Simulation summary

SevenNet-0 (machine-learned potential) gives Cs5AuAsP in R-3m (R-3m order with 100% unlike pairs) an energy of formation of -0.36 eV/atom.
DFT (PBEsol) predicts that Hf4V5 in I4/mmm has a density of states within about 0.2 eV of the Fermi level of 1.576 states/eV per atom, a spin polarisation near the Fermi level of 1.22 % and a largest spin moment on one atom of 0.421 μB.